First-principles data

Compound & Functional & Remark & Result & expt. \\
\hline
CaF$_{2}$ (110) (Fm$\bar{3}$m) on Si$_{3}$Ge (112) (P$\bar{4}$m2) [diamond structure (110)] & r2SCAN+rVV10 with HSE06 band edges & - & valence band discontinuity ΔE$_{v}$ (positive if higher in CaF$_{2}$) -6.83 eV; conduction band discontinuity ΔE$_{c}$ (positive if higher in CaF$_{2}$) 1.84 eV & - \\
AlN (11$\bar{2}$0) (P6$_{3}$mc) on BeSe (100) (F$\bar{4}$3m), coincidence cell 2 & r2SCAN+rVV10 with HSE06 band edges & - & valence band discontinuity ΔE$_{v}$ (positive if higher in AlN) -0.842 eV; conduction band discontinuity ΔE$_{c}$ (positive if higher in AlN) 1.47 eV & - \\
Fm-3m CaO(100) on Pm-3m LaAlO3(100) & r2SCAN+rVV10 with HSE06 band edges & - & valence band discontinuity ΔE$_{v}$ (positive if higher in CaO) 0.592 eV; conduction band discontinuity ΔE$_{c}$ (positive if higher in CaO) 1.04 eV & - \\
LiCl (100) (Fm$\bar{3}$m) on ZnCl$_{2}$ (100) (Pna2$_{1}$) & r2SCAN+rVV10 with HSE06 band edges & - & valence band discontinuity ΔE$_{v}$ (positive if higher in LiCl) -0.301 eV; conduction band discontinuity ΔE$_{c}$ (positive if higher in LiCl) 2.03 eV & - \\
CaSe (100) (Fm$\bar{3}$m) on KDyS$_{2}$ (10$\bar{1}$4) (R$\bar{3}$m) & r2SCAN+rVV10 with HSE06 band edges & 4f levels left out & valence band discontinuity ΔE$_{v}$ (positive if higher in CaSe) 0.643 eV; conduction band discontinuity ΔE$_{c}$ (positive if higher in CaSe) 0.328 eV & - \\
Cs$_{2}$P$_{3}$ (111) (Fmmm) on AlSb (110) (F$\bar{4}$3m) & r2SCAN+rVV10 with HSE06 band edges & - & valence band discontinuity ΔE$_{v}$ (positive if higher in Cs$_{2}$P$_{3}$) -0.136 eV; conduction band discontinuity ΔE$_{c}$ (positive if higher in Cs$_{2}$P$_{3}$) -0.301 eV & - \\
I41/amd TiO2(101) on Cc Cu2GeS3(010) & r2SCAN+rVV10 with HSE06 band edges & - & valence band discontinuity ΔE$_{v}$ (positive if higher in TiO$_{2}$) -2.82 eV; conduction band discontinuity ΔE$_{c}$ (positive if higher in TiO$_{2}$) -0.459 eV & - \\
KF (100) (Fm$\bar{3}$m) on CsF (100) (Fm$\bar{3}$m) & r2SCAN+rVV10 with HSE06 band edges & - & valence band discontinuity ΔE$_{v}$ (positive if higher in KF) -0.429 eV; conduction band discontinuity ΔE$_{c}$ (positive if higher in KF) 0.626 eV & - \\
P63mc GaN(0001)A on P-3m1 ZrS2(0001) & r2SCAN+rVV10 with HSE06 band edges & - & valence band discontinuity ΔE$_{v}$ (positive if higher in GaN) -1.47 eV; conduction band discontinuity ΔE$_{c}$ (positive if higher in GaN) 0.0608 eV & - \\
P63mc BeO(10-10) on I4/mcm TlSe(110) & r2SCAN+rVV10 with HSE06 band edges & - & valence band discontinuity ΔE$_{v}$ (positive if higher in BeO) -4.15 eV; conduction band discontinuity ΔE$_{c}$ (positive if higher in BeO) 4.92 eV & - \\
NaF (100) (Fm$\bar{3}$m) on NaI (100) (Fm$\bar{3}$m) & r2SCAN+rVV10 with HSE06 band edges & - & valence band discontinuity ΔE$_{v}$ (positive if higher in NaF) -3.33 eV; conduction band discontinuity ΔE$_{c}$ (positive if higher in NaF) 1.04 eV & - \\
F-43m CdTe(111)B on P63/mmc MoTe2(0001) & r2SCAN+rVV10 with HSE06 band edges & - & valence band discontinuity ΔE$_{v}$ (positive if higher in CdTe) 0.324 eV; conduction band discontinuity ΔE$_{c}$ (positive if higher in CdTe) 0.407 eV & the interface of MoTe2 with CdTe (zincblende): valence band offset = 0.03 eV (MoTe2's edge is the higher, textured CdTe(111) film on MoTe2(0001), photoemission) \\
ZnTe (110) (F$\bar{4}$3m) on Tl$_{2}$O (0001) (R$\bar{3}$m) & r2SCAN+rVV10 with HSE06 band edges & - & valence band discontinuity ΔE$_{v}$ (positive if higher in ZnTe) -0.272 eV; conduction band discontinuity ΔE$_{c}$ (positive if higher in ZnTe) 0.799 eV & - \\
CdCl$_{2}$ (0001) (R$\bar{3}$m) on CaO (100) (Fm$\bar{3}$m) & r2SCAN+rVV10 with HSE06 band edges & - & valence band discontinuity ΔE$_{v}$ (positive if higher in CdCl$_{2}$) -3.56 eV; conduction band discontinuity ΔE$_{c}$ (positive if higher in CdCl$_{2}$) -4.01 eV & - \\
SnF$_{4}$ (001) (I4/mmm) on KrF$_{2}$ (112) (I4/mmm) & r2SCAN+rVV10 with HSE06 band edges & - & valence band discontinuity ΔE$_{v}$ (positive if higher in SnF$_{4}$) -1.71 eV; conduction band discontinuity ΔE$_{c}$ (positive if higher in SnF$_{4}$) -0.805 eV & - \\
YAlO$_{3}$ (001) (Pnma) on GeTe (11$\bar{2}$0) (R3m) & r2SCAN+rVV10 with HSE06 band edges & - & valence band discontinuity ΔE$_{v}$ (positive if higher in YAlO$_{3}$) -3.60 eV; conduction band discontinuity ΔE$_{c}$ (positive if higher in YAlO$_{3}$) 3.05 eV & - \\